The (11-20) surface of SnSi3C4 in P3m1 (6.4 Å film) was studied in GGA-PBEsol, where its electron affinity (EA) equals 4.56 eV. An As-on-O substitution (site 1 of 5) in Pb₂TiVO₆ in #123 (dopant: As, 16.7%) was studied in GGA-PBE, where its N(E) within ~0.4 eV of EF equals 0.232 states/eV per atom.